DFT results

Q: What does r²SCAN+U give for MgTiV(PO4)3 in Cc?
A: The shear modulus is 60.1 GPa, the Young's modulus is 157 GPa, the Poisson ratio is 0.31, the density is 3.13 g/cm³, the hydrostatic bulk modulus is 136 GPa and the universal anisotropy index is 0.14.

Q: What does r2SCAN give for Mg2IrIn in P6_3/mmc?
A: The shear modulus is 29.8 GPa, the Young's modulus is 81.0 GPa, the Poisson ratio is 0.36, the density is 7.70 g/cm³, the hydrostatic bulk modulus is 94.3 GPa and the universal anisotropy index is 1.2.

Q: What does r2SCAN give for Sc2W2C3 in C2/m?
A: The shear modulus is 128 GPa, the Young's modulus is 309 GPa, the Poisson ratio is 0.21, the density is 9.05 g/cm³, the hydrostatic bulk modulus is 159 GPa and the universal anisotropy index is 0.71.

Task: estimate the r2SCAN result for KGd2CuS4 in Cmcm.
Answer: shear modulus 32.8 GPa, Young's modulus 82.2 GPa, Poisson ratio 0.25, density 4.86 g/cm³, hydrostatic bulk modulus 55.3 GPa and universal anisotropy index 0.31

Task: estimate the r2SCAN result for Y2B5 in C2/c.
Answer: shear modulus 93.7 GPa, Young's modulus 227 GPa, Poisson ratio 0.21, density 4.37 g/cm³, hydrostatic bulk modulus 130 GPa and universal anisotropy index 1.7

Q: What does r2SCAN give for Hf2ZrNi4As4 in Pm?
A: The shear modulus is 68.6 GPa, the Young's modulus is 178 GPa, the Poisson ratio is 0.30, the density is 9.32 g/cm³, the hydrostatic bulk modulus is 146 GPa and the universal anisotropy index is 0.10.

Q: What does r²SCAN+U+rVV10 give for C3H3MnNaO6 in P2_13?
A: The shear modulus is 10.8 GPa, the Young's modulus is 26.4 GPa, the Poisson ratio is 0.23, the density is 1.90 g/cm³, the hydrostatic bulk modulus is 16.0 GPa and the universal anisotropy index is 0.43.

Q: What does r²SCAN+rVV10 give for Y3Sc2Sb3 in P63/mcm?
A: The shear modulus is 46.3 GPa, the Young's modulus is 115 GPa, the Poisson ratio is 0.24, the density is 5.92 g/cm³, the hydrostatic bulk modulus is 74.3 GPa and the universal anisotropy index is 0.25.

Q: What does r2SCAN give for TiV5 in P-1?
A: The shear modulus is 56.3 GPa, the Young's modulus is 149 GPa, the Poisson ratio is 0.33, the density is 5.99 g/cm³, the hydrostatic bulk modulus is 142 GPa and the universal anisotropy index is 0.40.

Q: What does r2SCAN give for Sr3CaF8 in I4/mmm?
A: The shear modulus is 36.7 GPa, the Young's modulus is 95.2 GPa, the Poisson ratio is 0.30, the density is 4.07 g/cm³, the hydrostatic bulk modulus is 77.6 GPa and the universal anisotropy index is 0.10.

Q: What does r2SCAN give for Mn8Ga4CN3 in P-3m1?
A: The shear modulus is 70.6 GPa, the Young's modulus is 169 GPa, the Poisson ratio is 0.20, the density is 6.80 g/cm³, the hydrostatic bulk modulus is 93.1 GPa and the universal anisotropy index is 0.16.

Q: What does r2SCAN give for copper(I) sulfate in C2/c?
A: The shear modulus is 11.4 GPa, the Young's modulus is 30.5 GPa, the Poisson ratio is 0.34, the density is 4.08 g/cm³, the hydrostatic bulk modulus is 26.9 GPa and the universal anisotropy index is 1.9.
In the lab, Cu2SO4 (Fddd) shows a density of 3.605 g/cm³.

Task: estimate the r2SCAN result for SrLaPd2In4 in Amm2.
Answer: shear modulus 25.3 GPa, Young's modulus 67.1 GPa, Poisson ratio 0.33, density 7.71 g/cm³, hydrostatic bulk modulus 61.9 GPa and universal anisotropy index 1.2

Task: estimate the r²SCAN+rVV10 result for Ba3InAs3 in Pnma.
Answer: shear modulus 20.0 GPa, Young's modulus 50.3 GPa, Poisson ratio 0.26, density 5.36 g/cm³, hydrostatic bulk modulus 34.1 GPa and universal anisotropy index 0.17

Q: What does r2SCAN give for Ti4WGa3 in I4/mmm?
A: The shear modulus is 52.0 GPa, the Young's modulus is 140 GPa, the Poisson ratio is 0.34, the density is 7.79 g/cm³, the hydrostatic bulk modulus is 147 GPa and the universal anisotropy index is 5.2.

Q: What does r2SCAN give for YNi2P2 in I4/mmm?
A: The shear modulus is 91.7 GPa, the Young's modulus is 230 GPa, the Poisson ratio is 0.25, the density is 6.40 g/cm³, the hydrostatic bulk modulus is 156 GPa and the universal anisotropy index is 0.32.